r²SCAN run on Hf8Zr7ReO32 (P1) finished: ΔHf = -3.59 eV/atom
r²SCAN run on BaZnS2 (Pnma) finished: ΔHf = -1.69 eV/atom
r²SCAN run on Ti2LaN2 (Immm) finished: ΔHf = -1.51 eV/atom
r²SCAN run on pyrochlore Ti2Sm2O7 finished: ΔHf = -3.60 eV/atom
r²SCAN run on NaErF4 (I41/amd) finished: ΔHf = -4.03 eV/atom
r2SCAN+rVV10 run on Zn2CdSe2S (Cmc21) finished: ΔHf = -0.82 eV/atom
r²SCAN run on BiNi2ZrSc4 (I4/mcm) finished: ΔHf = -0.45 eV/atom
r2SCAN+rVV10 run on Nb4PTe4 (Pbam), nonmagnetic calculation finished: ΔHf = -0.72 eV/atom
r²SCAN run on TlAg16B15Se32 (I-4) finished: ΔHf = -0.12 eV/atom
r²SCAN run on HgNi2Gd (Pmma) finished: ΔHf = -0.38 eV/atom
r²SCAN run on Ag7PbCr8Hf8S32 (Fmm2) finished: ΔHf = -1.18 eV/atom
r²SCAN run on Pd3S (Cmcm) finished: ΔHf = -0.27 eV/atom
r²SCAN run on Mo3Nd2O12 (C2/c) finished: ΔHf = -2.71 eV/atom
r2SCAN+rVV10 run on CdIn2GeN4 (Pmn21) finished: ΔHf = -0.16 eV/atom
r2SCAN+rVV10 run on Sn4In6CdSr3 (Immm) finished: ΔHf = -0.38 eV/atom
r²SCAN run on SnHfO4 (Cmmm) finished: ΔHf = -2.81 eV/atom
r2SCANh run on Pd4SiSb (Pnma) finished: ΔHf = -0.59 eV/atom
r²SCAN run on Ca2LaTaO6 (Pc) finished: ΔHf = -3.46 eV/atom
r²SCAN run on Ni8Ti16P12O (Amm2), nonmagnetic calculation finished: ΔHf = -1.15 eV/atom
r²SCAN run on Fe6SiB2 (Immm) finished: ΔHf = -0.18 eV/atom
r2SCAN+rVV10 run on GaNiSr2 (R3m) finished: ΔHf = -0.27 eV/atom
r²SCAN run on PtSc4Ge3 (Pmm2) finished: ΔHf = -0.99 eV/atom
r²SCAN run on Ni2ThSi2 (P4/nmm) finished: ΔHf = -0.87 eV/atom
r2SCAN+rVV10 run on BiP5 (P21/m) finished: ΔHf = 0.03 eV/atom
r2SCANh run on Be8Cd8O15Se (C2) finished: ΔHf = -1.89 eV/atom
B3LYP run on Si28C3P (I-43m) finished: ΔHf = 0.17 eV/atom
r2SCAN+rVV10 run on BiSnCdAs (R3m) finished: ΔHf = 0.10 eV/atom
r2SCAN+U run on NiSnF4 (P-1) finished: ΔHf = -2.34 eV/atom
r²SCAN run on Zn2ScGe2 (P-3m1) finished: ΔHf = -0.34 eV/atom
r2SCAN+rVV10 run on Pb3AuRb (I4mm) finished: ΔHf = -0.22 eV/atom
r²SCAN run on GaInSiTeSe (P3m1) finished: ΔHf = -0.43 eV/atom
r²SCAN run on Al5Mn6Ti (Immm) finished: ΔHf = -0.30 eV/atom